First-principles data

We ran LAK on r2SCAN geometries on an O atom (bonded to 3 Ga; 2.63 Å from the defect) at an O vacancy holding one H (charge +1; as H on metal; the missing O was bonded to 3 Ga; nearest metals Ga at 1.7 Å, Ga at 1.8 Å, Ga at 2.6 Å, Ga at 3.3 Å and Ga at 3.4 Å) in amorphous Ga-Zn mixed oxide with a molar Ga-to-Zn ratio of 5:1 (remark: such values missed their lab check; a learned potential made the glass; includes a lasting rearrangement of the glass) and found that its C_Q(¹⁷O) is 5.49 MHz.

When a Ga atom (bonded to 3 C, and to O of the surface) of intact adsorbed GaMe3 on hydroxylated (001) face of anatase-phase TiO2 bearing 4.7 terminal OH groups per square nanometer (coverage 0.78 per nm²) is calculated with HSE06 ΔSCF on r2SCAN+rVV10 geometries (remark: its lab check passed, but had no case like this; the real surface's full reconstruction is left out; its calibration, in a metal, may not carry over), the Ga 2p3/2 core ionization energy (relative to the vacuum level of the surface with no adsorbate, calibrated using one experimental peak) is 1121.54 eV.

We ran r2SCAN+rVV10 on the polar Pca2₁ phase of Hf0.5Zr0.5O2 with 6.25 cat.% Er and compensating vacancies on 1.56% of O sites ((001) film at 0% biaxial strain, one quasi-random Hf15Zr15Er2O63 cell, uniform polarization reversal with the polar and spacer layers swapping roles) (remark: this method missed its lab check; real films switch at far lower fields) and found that its intrinsic coercive field from max. dE/dP along the path, forward switching is 10.8 MV/cm and its intrinsic coercive field from max. dE/dP along the path, backward switching is 8.6 MV/cm.

When interstitial oxygen just below the aluminum-terminated (100) surface of NiAl (1.5 O atoms/nm², most stable site 2.15 to 4.3 Å deep) is calculated with r2SCAN+rVV10 on rescaled rev-vdW-DF2 geometries (remark: the same calculation in rev-vdW-DF2 missed its lab check on pure metals; the clean slab may be magnetic), the reaction energy for H2O(g) → O(absorbed) + H2(g) (negative if exothermic) is 1.46 eV.

When an adlayer of TiCp on Si/Ti-terminated Ti5Si3(0001) (1.44 nm² cell) is calculated with rev-vdW-DF2 (remark: the program warned about an electronic state), the Φ at 0.7 adsorbates per nm² is 4.30 eV, the mean net charge per adsorbate from Bader analysis, coverage 0.7 per nm² is 0.72 e, the Φ at 1.4 adsorbates per nm² is 3.96 eV and the Φ at 2.8 adsorbates per nm² is 3.84 eV.

We ran DFT-r2SCAN on a Zn atom (bonded to 4 O; 3.80 Å from the defect) at an O vacancy holding one H (charge -1; as H on metal; the missing O was bonded to 4 In; nearest metals In at 2.0 Å, In at 2.2 Å, In at 2.3 Å, In at 2.6 Å and Zn at 3.5 Å) in amorphous In-Zn oxide (In:Zn = 2:1) (remark: not checked against measurements; a learned potential made the glass; it may ionize in a larger cell; metals trap two of the electrons, and in HSE06 such forms are almost never as stable as charge +1; without the cell's charged background, about 0.2 eV higher per unit of positive charge; with the core hole its sign may differ) and found that its initial-state contribution to the Zn 1s binding energy shift from the average over Zn atoms in the defect-free film is -0.35 eV and its initial-state contribution to the Zn 1s binding energy shift, referenced to the same atom with no defect present is -0.15 eV.

When Al(C2H5)3* dissociation to Al(C2H5)2* + C2H5* on Co-precovered CoAl(110) (Al/Co termination, 17.6 Co adatoms nm⁻²) (0.91 nm² cell) is calculated with harmonic transition-state theory on RPBE//rev-vdW-DF2 (remark: the barrier may be far too high, as the path may not begin at the reactant's lowest pose; may include the slab's own magnetism; the barrier may be far too high, as the top wasn't joined to the reactant; the barrier may be too low, as DFT didn't follow the whole path; no saddle, as the path falls straight to the products; may be too fast, as any rise to the separated fragments isn't counted), the common logarithm of the reaction probability per molecule striking the surface from the gas at 300 °C is -19.3.

When an ordered monolayer of the alkene C6H12 (Ge-H* + R-CH=CH2 → Ge-CH2CH2R*, R = butyl) on Ge(111) with every atop Ge site capped by one H atom is calculated with BEEF-vdW on rev-vdW-DF2 geometries (remark: this kind of calculation missed its lab check), the preferred areal density based on per-molecule energy (3.61 versus 4.81) is 3.61 molecules/nm².

When the reaction PH2C(CH3)3(g) → PHC(CH3)3* + H* (dissociative adsorption; PHC(CH3)3 goes to the In atom and H to the As atom) at two bonded surface atoms (bare In and bare As) on bare InAs(110) surface (1.57 nm² cell) is calculated with rev-vdW-DF2//r2SCAN+rVV10 (remark: not checked against measurements), the adsorption energy prior to reaction, negative for binding is -0.91 eV and the energy change on going from the separated reactants to the product is -0.41 eV.

When breaking of the Si–O bond in the SiO2 model compound Si(OSiH3)3-OH by the HO2⁻ ion (its O–O bond remaining unbroken) under aqueous conditions (3 further explicit waters, etchant at 1 mol/L, associative path) is calculated with ωB97M-V/SMD//B3LYP-D4 (remark: this method missed its lab check), the log10 of the reaction rate per bond in 1/s from the Eyring equation at 25 °C with 1 M etchant is 0.7 and the log10 of the bimolecular Eyring rate constant per bond (L mol⁻¹ s⁻¹, 25 °C, dilute limit) is 3.8.

When an H atom (neighbours Zn at 1.76 Å (which has 4 O), In at 1.86 Å (4 O), In at 2.38 Å (5 O); nearest O at 2.43 and 2.46 Å) at an O vacancy with one H 2.7 Å away (charge 0; as H on metal; the missing O was bonded to 1 In and 3 Zn; the metals nearest to the vacant site are Zn at 1.8 Å, Zn at 1.9 Å, Zn at 1.9 Å, In at 2.6 Å and In at 2.9 Å) in amorphous In-Zn mixed oxide with a molar In-to-Zn ratio of 1:2 is calculated with LAK on r2SCAN geometries (remark: a learned potential made the glass; it may ionize in a larger cell; this form is never the stable one in HSE06), the s-channel spin population in the atom's projector augmented-wave sphere is 0.009 electrons.

We ran PBEsol ΔSCF on r2SCAN+rVV10 geometries on a Cl atom (bonded to Si, and to Si of the surface; Cl-Si 2.34 Å, Cl-surface Si 2.24 Å) of intact adsorbed SiHCl3 on bare β-Si3N4(0001) (coverage 0.67 per nm²) (remark: not checked against measurements; the surface is metastable, as it has a lower form; at best metastable, as a reacted form is lower) and found that its Cl 2p3/2 binding energy minus that of Cl bonded to Si in gaseous SiHCl3 is -0.63 eV.